[r²SCAN] cubic metallic silver (Ag) (Fm-3m, #225), r2SCAN lattice parameters and atomic positions: Fermi velocity averaged over the Fermi surface = 15.1 ×10⁵ m/s
[r2SCAN+rVV10//rev-vdW-DF2] reaction Ru(dmpd)2* → Ru(CH3C(CH)CHC(CH2)CH3)(dmpd)* + H* on Ru(10-15), dmpd: 2,4-dimethylpentadienyl (remark: the same calculation in rev-vdW-DF2 missed its lab check): E_TS − E_IS, with the adsorbed reactant as initial state = 0.04 eV, E_a,app (from the gas-phase reactant) = -5.30 eV
[harmonic transition-state theory on optB88-vdW//rev-vdW-DF2] SiCl3OC(CH3)(CHC(CH3)(O))(a) fragmentation to acac(a) + SiCl3(a) on (111)-oriented CoSi2 with a terminating layer of Si, acac: acetylacetonate (remark: the same calculation in rev-vdW-DF2 missed its lab check on barriers; DFT didn't follow the whole path): 300 °C reverse rate constant per site at unit coverages, log10(k/s⁻¹) = -5.1, log10 of the reaction probability per incident gas molecule at 300 °C = -7.7
[B2GP-PLYP-D3(BJ)//ωB97X-D3(BJ)] gas-phase dissociative ionization e⁻ + HfCl(OEt) → Hf(OEt) + Cl⁺ + 2 e⁻ (remark: not checked against measurements; the spin-orbit correction may lower a closed shell slightly too much): thermochemical threshold E_th(0 K) = 18.18 eV
[RPBE ΔSCF on r2SCAN+rVV10 geometries] gaseous tris(dimethylamino)(methyl)silane (SiMe(NMe2)3), C atom (bonded to 3 H and N; one of 6 alike), isolated, in vacuum: C 1s CEBE (vs. vacuum, calibrated to one measured line) = 290.97 eV, C 1s XPS peak shift in binding energy, referenced to C with 4 bonded H neighbours in CH4 vapour = 0.13 eV
[BEEF-vdW on rescaled rev-vdW-DF2 geometries] Ti in place of one Pd atom in the top plane of the Pd(111) surface (remark: the same calculation in rev-vdW-DF2 missed its lab check on pure metals): substitution energy of Ti for Pd relative to bulk Ti and bulk Pd = -2.58 eV, segregation energy E_seg with respect to the same type of site at a depth of 4.5 Å (negative if this site is favoured) = 0.58 eV
[HSE06 on r2SCAN geometries] a-InGaZnO4 model prepared by cooling at 270 K/ps, O atom (bonded to 2 Ga and 1 Zn; 2.94 Å from the defect) at interstitial H (charge -1; as a hydroxyl; nearest metals Ga at 2.3 Å, Ga at 2.6 Å, In at 2.9 Å, Ga at 2.9 Å and Zn at 3.0 Å) (remark: such values missed their lab check; a learned potential made the glass; metals trap two of the electrons, and in HSE06 such forms are almost never as stable as charge +1; includes a lasting rearrangement of the glass): NQCC C_Q for ¹⁷O = -4.29 MHz
[r2SCAN+rVV10] a-Al2O3 (7.2 OH/nm²), reaction WF6 → WF5* + F* at a full inhibitor layer of acetic acid (bound by AcOH + OH* → C2H3O2* + H2O; 5.4 per nm²), less one molecule per cell,, slab cell with a surface area of 1.11 nm² (remark: a surface atom is drawn up, over an unknown barrier; one patch of a glass that a learned potential made; the reference layer relaxed to a lower form; the slab has a lower form): W–O distance of the forming or breaking bond in the activated complex = 1.84 Å, F–Al distance of the forming or breaking bond in the activated complex = 1.81 Å, W–F distance of the forming or breaking bond in the activated complex = 2.73 Å
[PW6B95-D3(BJ)//ωB97X-D3(BJ)] the gas-phase oxidative addition Ru(CH2CHCHCH2)(CO)2 + Si2H6 → Ru(CH2CHCHCH2)(SiH3)2(CO)2 (remark: the same calculation in ωB97M-V missed its lab check on transition metals' reaction enthalpies; the bond is only partly broken in the product): enthalpy of reaction at 298 K = -135.1 kJ/mol
[CCSD(T)//ωB97X-D3(BJ)] gas-phase ion-pair formation e⁻ + InMe(OMe)2 → In(OMe)2⁻ + CH3⁺ + e⁻ (remark: not checked against measurements): thermochemical threshold E_th(0 K) = 9.84 eV
[LAK on r2SCAN geometries] amorphous In-Zn oxide (In:Zn = 1:5), Zn atom (bonded to 4 O; 3.38 Å from the defect) at an O vacancy (charge 0; the missing O was bonded to 3 In; nearest metals In at 1.8 Å, In at 1.9 Å, In at 2.3 Å, Zn at 3.1 Å and Zn at 3.2 Å) (remark: such values missed their lab check; a learned potential made the glass): C_Q(⁶⁷Zn) = 26.4 MHz
[HISS] quartz (silicon(IV) oxide) (P3_221, #154), point defect C_O, net magnetization 1 μB (q = -1), 0 μB (q = -2) (remark: such values missed their lab check): vertical defect-to-conduction-band transition energy, initial charge -2 = 4.28 eV, vertical photoluminescence energy for hole capture at charge -2 = 4.70 eV
[transition-state theory on HSE06-D3(BJ)//r2SCAN+rVV10] Ge(111) with a monolayer of Cl (one on each outermost Ge atom), etch step (*Ge)3GeCl + HF(g) → (*Ge)3GeF + HCl(g) (HF replacing Cl), 1.25 nm² slab model (remark: r2SCAN+rVV10 missed its lab check on barriers): base-10 logarithm of the reaction rate in s⁻¹ per unoccupied site, starting from the gaseous reactant at 1 Torr and 25 °C = -16.5, base-10 logarithm of the reaction rate in s⁻¹ per unoccupied site, starting from the gaseous reactant at 1 Torr and 250 °C = -8.3, base-10 logarithm of the reaction rate in s⁻¹ per unoccupied site, starting from the gaseous reactant at 1 Torr and 600 °C = -3.9, common logarithm of the rate coefficient in s⁻¹ for crossing the barrier from the adsorbed state at 25 °C = -9.8
[PBEsol on r2SCAN geometries] hexagonal gallium mononitride (GaN) (P6_3mc, #186), Be_Ga at the inversion domain boundary with the IDB* structure on the (10-10) plane, in the q = -1 charge state (remark: not checked against measurements): E_seg at the site nearest the fault plane, negative for binding = -0.131 eV
[ωB97M(2)//PBE0-D3(BJ)] gas-phase reaction Zr(CF3)(OMe)3 → Zr(OMe)3 + CF3 (remark: not checked against measurements): DH_298 (bond dissociation enthalpy) = 313.5 kJ/mol
[rev-vdW-DF2] a parallel bilayer of MoS2 in AbA BcB stacking, sites lettered from the bottom, anions in capitals, doped by two symmetric gates, carriers at 300 K, atoms held fixed (remark: not checked against measurements; rough if the carriers fill a light pocket): Fermi level relative to the valence band maximum at a hole density of 3×10¹³ cm⁻² = -64 meV, Fermi level relative to the valence band maximum at a hole density of 1×10¹³ cm⁻² = -7 meV, Fermi level relative to the valence band maximum at a hole density of 0.3×10¹³ cm⁻² = 33 meV, μ − E_CBM at an areal electron density of 0.3×10¹³ cm⁻² = -84 meV, μ − E_CBM at an areal electron density of 1×10¹³ cm⁻² = -51 meV, μ − E_CBM at an areal electron density of 3×10¹³ cm⁻² = -18 meV